Task: estimate the ωB97X-D3(BJ) result for gaseous YCl3(CO)⁺ (doublet, cation of: carbonyltrichloroyttrium).
Answer: minimum center–ligand bond length r(Y–Cl) 2.364 Å, longest center-to-ligand Y–Cl distance 2.518 Å, r(Y-C) 2.681 Å, smallest ∠(C–Y–Cl) 105 degrees, largest carbon–yttrium–chlorine bond angle 120 degrees and smallest Cl–Y–Cl bond angle 63 degrees

Q: What does ωB97X-D3(BJ) give for gaseous YCl3(OH2)⁺ (doublet, cation of: aquatrichloroyttrium)?
A: The minimum center–ligand bond length r(Y–Cl) is 2.379 Å, the longest center-to-ligand Y–Cl distance is 2.532 Å, the r(Y-O) is 2.319 Å, the smallest Cl–Y–Cl bond angle is 63 degrees, the largest ∠Cl–Y–Cl is 126 degrees and the smallest ∠(Cl–Y–O) is 103 degrees.

Task: estimate the PBE0-D3(BJ) result for gaseous [YCl3]2.
Answer: d_min(Y-Cl), central atom to ligand 2.419 Å, d_max(Y-Cl), center to ligand 2.630 Å, partial charge on the central Y from IAO population analysis 1.18 e, atoms-in-molecules (AIM) charge of the central Y atom 2.13 e and distance between the two central atoms 3.898 Å